Calculated properties

| Compound | Symmetry | Case | Method | Remark | Result |
|---|---|---|---|---|---|
| As2Ga5P2Sb2Sn | Cm, no. 8 | dopants on mutually distant sites | HSE06 | - | theoretical occupied-unoccupied gap 0.000 eV |
| Cu2GaPdSc4 | R-3m, no. 166 | (10-10) surface plane, slab thickness = 6.6 Å | HSE06 | - | theoretical energy gap 0.00 eV |
| TaNb2Ge2 | P4/mbm | - | r²SCAN | - | cell volume per atom 16.6 Å^3/atom |
| rutile-type calcium chloride | - | Na dopant on a Ca site, on 1 of 8 sublattice sites | vdW-DF | doubtful: the cells may differ in a second way, such as a distortion that only some of them made, so their differences needn't come from the stated change | energy of substitution 4.58 eV |
| MnAgIn2Te4 | I-42m | Ge substituting for In, 1 in 8 | PBEsol+DMFT | - | largest persistent d-electron local moment in the paramagnet 3.972 μB; maximum equal-time d-shell moment 4.036 μB |
| Ag2Au5In3 | C2/c, no. 15 | (001) surface plane, slab thickness = 5.2 Å | HISS | - | theoretical energy gap 0.00 eV |
| Hg3STe2 | Imm2, no. 44 | (100) surface plane, slab thickness = 6.7 Å | r²SCAN | - | electron affinity χ 4.25 eV |
| SeSnTe | C2/m, no. 12 | (110) surface plane, slab thickness = 7.6 Å | r²SCAN | - | DOS within ~0.2 eV of EF 0.393 states/eV per atom |
| RhCo2Ag | P3m1 | Zn substituting for Co (next to 9 Co and 3 Rh), 1 in 18 | r²SCAN | doubtful: the cells may differ in a second way, such as a distortion that only some of them made, so their differences needn't come from the stated change | DOS within ~0.4 eV of EF 0.703 states/eV per atom |
| HfZr3V4C6N2 | Pm | - | PET-OMAD-S (machine-learned potential) | - | arithmetic mean of the Voigt and Reuss shear moduli 173.2 GPa; isotropic Young's modulus in the Voigt–Reuss–Hill (VRH) scheme 424.4 GPa; highest Gamma-point phonon wavenumber of the calculated cell 677.6 1/cm; enthalpy of mixing ΔH_mix from the R-3m end members Hf2V2C3N and Zr2V2C3N -0.495 meV per atom; Poisson's ratio νH in the Hill approximation 0.225; aggregate compressional wave velocity VP 8.041 km s⁻¹ |
| cesium bromide | P6_3/mmc, no. 194 | (10-10) surface plane, slab thickness = 12.9 Å | WC | - | electron affinity χ 0.77 eV |
| Ir2Ni4In2C | P4/mmm | neutral C vacancy, 36-atom cell | HSEsol | - | DOS within ~0.4 eV of EF 0.364 states/eV per atom |
| NiPdSn2 | P-3m1, no. 164 | (10-10) surface plane, slab thickness = 13.9 Å | vdW-DF3-opt1 | - | DOS within ~0.2 eV of EF 0.534 states/eV per atom |
| anti-CdI2-type tantalum hemicarbide | - | Sn dopant on a Ta site, on 1 of 18 sublattice sites | SCAN+rVV10 | doubtful: it includes the strain energy of another functional's geometry | energy of substitution 3.43 eV |
| Al8MoNiTaTi | P3m1, no. 156 | - | optB88-vdW | doubtful: it includes the strain energy of another functional's geometry | enthalpy of mixing ΔH_mix from the P3m1 end members Ta2MoAl8Ni and Ti2MoAl8Ni -7.839 meV per atom |
| beta1-AlCu3 | - | Pd dopant on an Al site, Pd doping level: 25% | r²SCAN | - | lattice parameter a 5.798 Å; mean dopant-site bond length (CN = 8) 2.550 Å; relative change in volume per atom 0.817 % |
| ScPd2Sn | P63/mmc | - | MS0 | doubtful: it includes the strain energy of another functional's geometry | formation energy from the elements -0.96 eV/atom |
| Sr2Ir5Ge4 | Fmmm | neutral Ir vacancy (site 1 of 3), 33-atom cell | r²SCAN | - | average nearest-neighbor outward relaxation at the defect site -0.128 Å; maximum atomic displacement in the host lattice 0.213 Å |
| Au5ZnSb | P4/mmm | - | PBEsol | - | cell volume per atom 18.7 Å^3/atom |
| ZrV2 | P63/mmc | Ti substituting for V (site 2 of 2), 1 in 24 | PET-OMAD-S (machine-learned potential) | - | energy of substitution 0.16 eV |
| MgHf4InC2 | P-6m2 | Hg substituting for In, 1 in 4 | MACE-MPA-0 (machine-learned potential) | - | energy of substitution 0.28 eV |
| BiBr6CsGe | P312, no. 149 | (11-20) surface plane, slab thickness = 10.9 Å | PBEsol | - | γ_surf 0.15 J/m^2 |
| BeCd2SeTe2 | Imm2, no. 44 | (100) surface plane, slab thickness = 8.4 Å | PET-MAD-S 1.6+D3(BJ) (machine-learned potential) | - | γ_surf 0.33 J/m^2 |
| ferrous pyrophosphate | C2/m, no. 12 | - | r²SCAN | - | theoretical energy gap 0.26 eV |